{"compound": "MgZnSSe", "space_group": "P6₃mc, hexagonal", "system": "2 GPa", "method": "MVS", "calculated energy band gap [eV]": 3.55}
{"compound": "YRh4CuGa2", "space_group": "P4/mmm", "method": "DFT-HSE06", "remark": "doubtful: it includes the strain energy of another functional's geometry", "E_f [eV atom⁻¹]": -0.79}
{"compound": "In4N3As", "space_group": "Pmm2", "method": "DFT-HSE06", "volume [Å³ per atom]": 18.0}
{"compound": "KTaF₆", "space_group": "R3̄m, rhombohedral", "method": "evGW@r2SCAN", "calculated smallest direct gap [eV]": 12.46}
{"compound": "layered hexagonal MgMoN₂", "system": "uniaxially strained by +1.6% along [112̄0]", "method": "DFT-HSE06", "calculated smallest direct gap [eV]": 2.255}
{"compound": "Ir₇Rh", "space_group": "Fm3̄m, cubic", "method": "DFT-HSE06", "remark": "doubtful: it includes the strain energy of another functional's geometry", "E_f [eV atom⁻¹]": 0.01}
{"compound": "ferroelectric LiTaO3", "space_group": "R3c", "observed": "band gap = 4.8 eV", "method": "DD-r2SCANH", "calculated energy band gap [eV]": 5.95}
{"compound": "Cs₂GeCl₅Br", "space_group": "I4mm, tetragonal", "method": "DFT-HSE06", "lowest zone-center optical phonon frequency (negative if imaginary) [cm⁻¹]": 40.75}